LiCu3 (space group Pm-3m) / r²SCAN+SOC / enthalpy of formation: 0.00 eV atom⁻¹
monoclinic IrSnSe4 (space group No. 10) / MACE-MPA-0 (machine-learned potential) (remark: doubtful: it includes the strain energy of another functional's geometry) / enthalpy of formation: -0.32 eV atom⁻¹
tetragonal BaLa4Y4 (space group No. 139) / MS1 (remark: doubtful: it includes the strain energy of another functional's geometry) / enthalpy of formation: 0.12 eV atom⁻¹
orthorhombic TaTiMn (space group No. 74) / DFT (r2SCAN) (remark: doubtful: it includes the strain energy of another functional's geometry) / enthalpy of formation: -0.03 eV atom⁻¹